DFT results

r2SCAN + SOC gives BiHfNbO₆ in P4₂nm a spin splitting ΔEVB of 15 meV, a conduction-band spin splitting of 95 meV and a CB spin-splitting coefficient α of 0.64 eV Å.

r2SCAN + SOC gives KTP-type KGa(PO₄)F a spin splitting ΔEVB of 0.00 meV and a conduction-band spin splitting of 0.00 meV.